DFT results

At the rigid-ion Morse (force field) level, CuFeZr2O6 (R3) shows a bulk modulus of 150 GPa.
At the PBE+U level, orthorhombic Ti$_2$PbCaO$_6$ (Pmm2) (remark: doubtful: it relaxed to a cell whose proportions differ from the given one's by over 8%) shows a mean electron mass of 0.79 electron masses.